{"compound": "Rb4WS5", "space_group": "P21/m", "system": "start: HSE06", "method": "GW (G0W0 from HSE06)", "calculated VBM–CBM gap [eV]": 2.49}
{"compound": "TlAgF4", "space_group": "P21/c", "method": "HSE06 hybrid DFT", "calculated VBM–CBM gap [eV]": 1.20}
{"compound": "CsInO₂", "space_group": "Pbca, no. 61", "method": "HSE06 hybrid DFT", "calculated VBM–CBM gap [eV]": 3.45}
{"compound": "B-O₅V₂", "method": "GW (G0W0 from r2SCAN)", "calculated VBM–CBM gap [eV]": 2.46, "experimental value": "O5V2 (Pmmn): band gap 2.1 eV"}
{"compound": "AlNiS₄Sc", "space_group": "P4₁22, no. 91", "method": "r2SCAN+rVV10", "calculated VBM–CBM gap [eV]": 1.32}
{"compound": "BiSbCl8", "space_group": "Pnma", "method": "r2SCAN meta-GGA", "calculated VBM–CBM gap [eV]": 2.23}
{"compound": "Ir₃Ti", "space_group": "R3̄m, no. 166", "method": "r2SCAN meta-GGA", "calculated VBM–CBM gap [eV]": 0.00}
{"compound": "BiO₄Os", "space_group": "Cmcm, no. 63", "method": "HSE06 hybrid DFT", "calculated VBM–CBM gap [eV]": 1.95}
{"compound": "Al₂CaP₂Te", "space_group": "R3m, no. 160", "method": "HSE06 hybrid DFT", "calculated VBM–CBM gap [eV]": 0.62}
{"compound": "Li₁₅Mn₄O₁₃P₇", "space_group": "P2, no. 3", "method": "HSE06 hybrid DFT", "calculated VBM–CBM gap [eV]": 2.17}
{"compound": "Br₁₀CoPr₆", "space_group": "P1̄, no. 2", "method": "HSE06 hybrid DFT", "remark": "4f levels left out", "calculated VBM–CBM gap [eV]": 0.79}
{"compound": "InSb", "space_group": "P3̄m1, no. 164", "method": "r2SCAN+rVV10", "calculated VBM–CBM gap [eV]": 0.00, "experimental value": "InSb (F-43m): band gap 0.17 eV (298 K, direct)"}
{"compound": "Li2CuAsS4", "space_group": "I-4", "method": "HSE06 hybrid DFT", "calculated VBM–CBM gap [eV]": 2.41}
{"compound": "HgMg₂O₃", "space_group": "C2/m, no. 12", "method": "r2SCAN+rVV10", "calculated VBM–CBM gap [eV]": 2.20}
{"compound": "BeGe₂P₂", "space_group": "P4̄m2, no. 115", "method": "r2SCAN+rVV10", "calculated VBM–CBM gap [eV]": 0.30}
{"compound": "O₂PdRb₃", "space_group": "P4₁2₁2, no. 92", "method": "r2SCAN meta-GGA", "calculated VBM–CBM gap [eV]": 0.22}